Formula, Symmetry, System, Functional, Remark, Top optical phonon [cm⁻¹]
Nb5Ru, P4/mmm, +0.8% uniaxial strain along [100], PET-OMat-S (machine-learned potential), without LO-TO splitting, 236
HfRhPtSi, "I4̄m2, #119", -, PET-OMat-S (machine-learned potential), without LO-TO splitting, 262
Be₃Cu₅S₆Se₂, "P3m1, #156", -, HSE, without LO-TO splitting, 565
V₃TiRh₂, "P4mm, #99", -, r²SCAN, without LO-TO splitting, 329
Bi₂O₂S (bismuth oxysulphide), "P3̄m1, #164", +1% isotropic strain within the (0001) plane, GGA-PBEsol, without LO-TO splitting, 379
Mg₃Zn₅S₇Se, "P3m1, #156", -, PET-MAD-S 1.6 (machine-learned potential), without LO-TO splitting, 418
ZrPdCuSn, "F4̄3m, #216", -, GGA-PBEsol, without LO-TO splitting, 168
BeZnTe2, I-42d, -, GGA-PBEsol, without LO-TO splitting, 480
MgNbCu4, F-43m, -, PET-MAD-S 1.6 (machine-learned potential), without LO-TO splitting, 347
Na₂CdSnSTe₃, "Cm, #8", -, GGA-PBEsol, without LO-TO splitting, 300
Rh₂Ru, "Immm, #71", -, PET-OMAD-S (machine-learned potential), without LO-TO splitting, 219
LaPdZnGe₂, "I4̄m2, #119", -2% isotropic strain within the (110) plane, r²SCAN, without LO-TO splitting, 244
Hg₂Al, "P6₃mc, #186", -, r²SCAN, without LO-TO splitting, 182
AlB₃As₄, "R3m, #160", -, GFN1-xTB (tight binding), without LO-TO splitting, 674
Zr₂AgAl, "I4/mmm, #139", -, GGA-PBEsol, without LO-TO splitting, 299
Zr₂PdSb₃, "P4̄m2, #115", +3% isotropic strain within the (001) plane, GGA-PBEsol, without LO-TO splitting, 191
SrAuAs, P63/mmc, on the lattice of SrAgAs, PET-OMAD-S (machine-learned potential), without LO-TO splitting, 161
CsRbK2ZnSb2, R3m, -, DFT-LDA, without LO-TO splitting, 294
Mo₂RhCo, "Pmmm, #47", -, GGA-PBEsol, without LO-TO splitting, 243
Na₃LiH₄Te₄, "P1, #1", -, GGA-PBEsol, without LO-TO splitting, 2022
Sr₃GeO, "Pm3̄m, #221", using the Ca₃GeO cell parameters, SevenNet-0 (machine-learned potential), without LO-TO splitting, 342
Pb₂VO₄, "I4/mmm, #139", using the Ba₂VO₄ cell parameters, r²SCAN, without LO-TO splitting, 573
Ta₃Tl, "P4/mmm, #123", under 1.5 GPa, HSE, without LO-TO splitting, 188
Co2NiIn2, R3m, -, GGA-PBEsol, without LO-TO splitting, 225
Rh₄NiAu, "P4/mmm, #123", -, GAM, without LO-TO splitting, 247
Zn₂Cd₂SeTe₃, "C2, #5", -, MACE-MPA-0 (machine-learned potential), without LO-TO splitting, 183
Zr₂Ge, "I4/mcm, #140", -, HISS+SOC, without LO-TO splitting, 263
AcCuTeO₆, "P312, #149", -, GGA-PBEsol, without LO-TO splitting, 681
K₂CdCl₂Br₂, "I4/mmm, #139", using the Rb₂CdCl₂Br₂ cell parameters, PET-OMat-S+D3(BJ) (machine-learned potential), without LO-TO splitting, 240
ScNaF₄, "P4/mmm, #123", -, GGA-PBEsol, without LO-TO splitting, 454
Ag₂GeTe₂S, "Cmc2₁, #36", -, rev-vdW-DF2, without LO-TO splitting, 293
ZnPbSn2P3Sb, P1, -, PET-OMAD-S (machine-learned potential), without LO-TO splitting, 324